DFT results

## CrAu12Zn3 (P4/mmm, #123)
r2SCAN results
ΔHf: -0.10 eV atom⁻¹

## Fr4Pa3O10 (I4/mmm, #139)
r2SCAN results
ρλ along the worst axis: 99.3 ×10⁻¹⁶ Ω m²

## Na4LiCuF8 (Cmmm, #65)
r2SCAN results
hole eff. mass (a direction): 28 m_0

## K2Y2HfSe6 (C2/m)
r²SCAN+rVV10 shifted to the HSE06 gap results
n(589 nm, E ⊥ ab): 2.35
index of refraction for a-polarized light (589 nm): 2.63
refractive index n along [010] at λ = 589 nm: 2.65